At the r2SCAN molecular dynamics level, the recoil ejection of Hf from the surface of monoclinic HfO$_2$($\bar{1}$11):S (0.8 S per nm² in place of O, initially bare) (kick along the outward normal to the Hf atom, which has 5 Hf-O and 1 Hf-S bonds to the surface and lies 1.13 Å below the highest atom, 1.31 nm² cell at 0 K, one trajectory after a recoil of 17.93 eV, the departing fragment being the kicked atoms with any ligands that hung on them, less any that have broken away) shows a fragment rise at 13.46 fs of 0.58 Å, a fragment rise at 24.7 fs of 1.03 Å, a fragment rise at 39.48 fs of 1.56 Å, a fragment rise at 53.08 fs of 2.00 Å, a fragment rise at 70.91 fs of 2.51 Å and a fragment rise at 94.83 fs of 3.02 Å.

At the r2SCAN molecular dynamics level, the recoil ejection of MoO from the surface of monolayer of MoS2, then modified (S replaced by O: 2.9 per nm²) (kick along the outward normal to the group MoO as a whole with ligands that it shared with its neighbours, which has 4 Mo-S, 1 Mo-O and 2 O-Mo bonds to the surface and whose Mo lies 1.66 Å below the highest atom, 1.40 nm² cell at 0 K, one trajectory after a recoil of 19.29 eV, the departing fragment being the kicked atoms with any ligands that hung on them, less any that have broken away) shows a fragment rise at 95.3 fs of 3.54 Å, a fragment rise at 118.99 fs of 4.03 Å, a fragment rise at 144.76 fs of 4.50 Å, a fragment rise at 183.36 fs of 5.00 Å and a fragment rise at 220.67 fs of 5.51 Å.

At the r2SCAN molecular dynamics level, the recoil ejection of SiF(NH2) from the surface of HF-modified β-Si$_3$N$_4$(0001) (6.0 NH$_2$ and 6.0 NH per nm², plus 0.7 added HF per nm²) (E$_{recoil}$ = 13.35 eV applied to SiF(NH$_2$) as a whole along the outward surface normal, 2 Si-N surface bonds, Si 1.57 Å below the topmost atom, 1.50 nm² cell, 0 K, single trajectory, desorbing fragment = kicked atoms and any ligands dragged along, minus those lost) (remark: may be off, as the trajectory didn't conserve energy well) shows a fragment rise at 184.28 fs of 3.51 Å and a fragment rise at 237.38 fs of 4.01 Å.

According to r2SCAN molecular dynamics, the recoil ejection of Zr from the surface of initially bare monoclinic ZrO2(-111), then modified (O replaced by 2 Cl: 3.0 per nm²) (kick along the outward normal to the Zr atom, which has 4 Zr-O and 2 Zr-Cl bonds to the surface and lies 2.35 Å below the highest atom, 1.33 nm² cell at 0 K, one trajectory after a recoil of 20.5 eV, the departing fragment being the kicked atoms with any ligands that hung on them, less any that have broken away) (remark: may be off, as the trajectory didn't conserve energy well) has a fragment rise at 112.32 fs of 3.51 Å, a fragment rise at 172.08 fs of 4.02 Å, a fragment rise at 208.84 fs of 4.52 Å, a fragment rise at 244.15 fs of 5.03 Å and a fragment rise at 285.1 fs of 5.52 Å.

According to r2SCAN molecular dynamics, the recoil ejection of MoH from the surface of initially clean Mo(110) surface with H at a coverage of 3.6 × 10¹⁴ cm⁻² (MoH kicked as a unit along the outward surface normal, shared ligands included, 10 Mo-Mo and 2 H-Mo surface bonds, Mo 1.07 Å below the topmost atom, 0.84 nm² supercell, T = 0 K, one 8.011 eV recoil trajectory, fragment taken as the kicked atoms with whatever ligands clung to them, less any lost) has a fragment rise at 143.49 fs of 3.51 Å, a fragment rise at 189.5 fs of 4.01 Å and a fragment rise at 242.23 fs of 4.50 Å.

According to r2SCAN molecular dynamics, the recoil ejection of AlCl from the surface of initially bare Al(110), then modified (added Cl: 13.3 per nm²) (kick along the outward normal to the group fragment of 1 Al and 1 Cl as a whole with ligands that it shared with its neighbours, which has 6 Al-Al and 1 Cl-Al bonds to the surface and whose Al lies 5.69 Å below the highest atom, 0.90 nm² cell at 0 K, one trajectory after a recoil of 6.039 eV, the departing fragment being the kicked atoms with any ligands that hung on them, less any that have broken away) (remark: may be off, as the trajectory didn't conserve energy well) has a fragment rise at 1067.74 fs of 9.54 Å, a fragment rise at 1098.91 fs of 10.01 Å and a fragment rise at 1145.66 fs of 10.50 Å.